Within r2SCAN meta-GGA, the Ga3FeMn2 (112) surface [Cmce] is found to have an adsorption energy of H by r2SCAN of -0.241 eV, an adsorption energy of CO by r2SCAN of -1.37 eV and an adsorption energy of H less that of CO by r2SCAN of 1.13 eV.
Within r2SCAN meta-GGA, the Ga2AuTi (111) surface [P4/mmm] (slab: large) is found to have an adsorption energy of H by r2SCAN of -0.171 eV.
Within r2SCAN meta-GGA, Pt2Mg3Y4 [P2/m] is found to have an adsorption energy of H by r2SCAN of -0.96 eV and an adsorption energy of CH3 by r2SCAN of -0.16 eV.
the OsZrSi (210) surface [Pnma] was studied in r2SCAN meta-GGA, where its adsorption energy of H by r2SCAN equals -0.915 eV.
the Fe7Ge (001) surface [I4/mmm] (slab: large) was studied in r2SCAN meta-GGA, where its adsorption energy of H by r2SCAN equals -0.80 eV, its adsorption energy of N by r2SCAN equals -1.77 eV and its adsorption energy of H less that of N by r2SCAN equals 0.968 eV.
Within r2SCAN meta-GGA, the Nb3Se4 (10-10) surface [P6_3/m] is found to have an adsorption energy of H by r2SCAN of -1.00 eV, an adsorption energy of N by r2SCAN of -1.97 eV and an adsorption energy of H less that of N by r2SCAN of 0.967 eV.
Within r2SCAN meta-GGA, the Ga2NiY (010) surface [Cmcm] is found to have an adsorption energy of H by r2SCAN of -0.54 eV, an adsorption energy of N by r2SCAN of -1.03 eV and an adsorption energy of H less that of N by r2SCAN of 0.49 eV.
The (311) surface of FeCo4Ni8 [C2/m] was studied in r2SCAN meta-GGA, where its adsorption energy of H by r2SCAN equals -0.585 eV, its adsorption energy of CO by r2SCAN equals -1.84 eV and its adsorption energy of H less that of CO by r2SCAN equals 1.26 eV.